Calculated properties

When InPt4La (space group Cmmm) is calculated with DFT (r2SCAN), the dNN(Pt–In) is 2.72 Å, the closest Pt–Pt contact distance is 2.74 Å and the dNN(La–Pt) is 3.04 Å.

We ran r2SCAN+U on FeBaO3 (space group Cmcm) and found that its dNN(Fe–O) is 1.88 Å and its dNN(Ba–O) is 2.82 Å.

We ran DFT (r2SCAN) on In2ZnCu4Mg (space group P4/mmm) and found that its dNN(Cu–In) is 2.65 Å, its dNN(Cu–Zn) is 2.65 Å and its dNN(Mg–Cu) is 2.74 Å.

When Ag2CsF6 (space group R-3) is calculated with DFT (r2SCAN), the dNN(Ag–F) is 1.94 Å and the dNN(Cs–F) is 3.12 Å.

When CuAsSe (space group Pnma) is calculated with DFT (r2SCAN), the dNN(Cu–As) is 2.35 Å and the dNN(Cu–Se) is 2.39 Å.

We ran DFT (r2SCAN) on In2Sr8Ba (space group C2/m) and found that its dNN(Sr–In) is 3.46 Å and its dNN(Ba–Sr) is 4.19 Å.

When Li3Ti3VO8 (space group C2/m) is calculated with r2SCAN+U, the dNN(Ti–O) is 1.96 Å, the dNN(Li–O) is 2.10 Å and the dNN(V–O) is 2.10 Å.

We ran DFT (r2SCAN) on InAg5F8 (space group C2/m) and found that its dNN(In–F) is 2.09 Å and its dNN(Ag–F) is 2.32 Å.

We ran DFT (r2SCAN) on PtNi2Ti (space group Cmcm) and found that its dNN(Ti–Ni) is 2.53 Å and its dNN(Ni–Pt) is 2.56 Å.

When HfTa4B6 (space group Cmmm) is calculated with DFT (r2SCAN), the closest B–B contact distance is 1.84 Å, the dNN(Ta–B) is 2.38 Å and the dNN(Hf–B) is 2.47 Å.

When SnPu2Cl8 (space group C2/m) is calculated with r2SCAN+rVV10, the dNN(Pu–Cl) is 2.74 Å and the dNN(Sn–Cl) is 2.80 Å.

We ran r2SCAN+rVV10 on NpInCsBr6 (space group P312) and found that its dNN(Np–Br) is 2.77 Å, its dNN(In–Br) is 3.20 Å and its dNN(Cs–Br) is 3.56 Å.

When PaAgCsTe3 (space group P21/m) is calculated with r2SCAN+rVV10, the dNN(Ag–Te) is 2.85 Å, the dNN(Pa–Te) is 3.01 Å and the dNN(Cs–Te) is 3.79 Å.

When V7As4 (space group C2/m) is calculated with DFT (r2SCAN), the dNN(V–As) is 2.43 Å.

When Cs6SI2Cl2 (space group C2/m) is calculated with r2SCAN+rVV10, the dNN(Cs–S) is 3.31 Å, the dNN(Cs–Cl) is 3.44 Å and the dNN(Cs–I) is 3.84 Å.

We ran r2SCAN+rVV10 on C10H20N6NiO8S2 (space group P-1) and found that its dNN(Ni–N) is 1.90 Å.

We ran r2SCAN+rVV10 on Ac2GeCl2 (space group P-3m1) and found that its dNN(Ac–Cl) is 3.07 Å and its dNN(Ac–Ge) is 3.22 Å.

We ran r2SCAN+rVV10 on PuHgTl2Cl6 (space group R3) and found that its dNN(Pu–Cl) is 2.60 Å, its dNN(Tl–Cl) is 3.12 Å and its dNN(Tl–Hg) is 3.43 Å.

When C16H12O2S (space group P-1) is calculated with r2SCAN+rVV10, the dNN(C–H) is 1.08 Å, the closest C–C contact distance is 1.37 Å and the dNN(O–S) is 1.45 Å.

We ran r2SCAN+U on In2NiPbO6 (space group R3) and found that its dNN(Ni–O) is 2.08 Å, its dNN(In–O) is 2.12 Å and its dNN(Pb–O) is 2.14 Å.

When CuPtTi (space group Cmcm) is calculated with DFT (r2SCAN), the dNN(Ti–Cu) is 2.60 Å and the dNN(Pt–Cu) is 2.68 Å.

We ran r2SCAN+rVV10 on LaNaP2Se6 (space group P-1) and found that its dNN(P–Se) is 2.17 Å, its dNN(Na–Se) is 2.96 Å and its dNN(La–Se) is 3.05 Å.

When IrAgTe4 (space group P2/m) is calculated with r2SCAN+rVV10, the dNN(Ir–Te) is 2.65 Å and the dNN(Ag–Te) is 2.74 Å.

When K4TcO4 (space group C2/m) is calculated with DFT (r2SCAN), the dNN(Tc–O) is 1.89 Å and the dNN(K–O) is 2.64 Å.

When AlBa2Te4 (space group P21/m) is calculated with r2SCAN+rVV10, the dNN(Al–Te) is 2.57 Å and the dNN(Ba–Te) is 3.47 Å.

When CaLaNi (space group Cmcm) is calculated with DFT (r2SCAN), the closest Ni–Ni contact distance is 2.65 Å, the dNN(La–Ni) is 2.91 Å and the dNN(Ca–Ni) is 3.34 Å.

We ran r2SCAN+rVV10 on Cs3Cr2Se4 (space group C2/c) and found that its dNN(Cr–Se) is 2.45 Å and its dNN(Cs–Se) is 3.53 Å.

We ran DFT (r2SCAN) on Rh4La5 (space group Pnma) and found that its dNN(La–Rh) is 2.68 Å and its closest Rh–Rh contact distance is 2.76 Å.

We ran DFT (r2SCAN) on Ga5Zn36Ni8 (space group P-43m) and found that its closest Zn–Zn contact distance is 2.42 Å, its dNN(Ni–Zn) is 2.48 Å and its dNN(Ni–Ga) is 2.52 Å.

We ran r2SCAN+U on Ce2Ti2SiO9 (space group C2/m) and found that its dNN(Si–O) is 1.59 Å, its dNN(Ti–O) is 1.88 Å and its dNN(Ce–O) is 2.24 Å.

We ran DFT (r2SCAN) on AlSc6Sb2 (space group P-62m) and found that its dNN(Sc–Al) is 2.79 Å and its dNN(Sc–Sb) is 2.94 Å.

We ran r2SCAN+rVV10 on ScBaTe2 (space group R-3m) and found that its dNN(Sc–Te) is 2.99 Å and its dNN(Ba–Te) is 3.41 Å.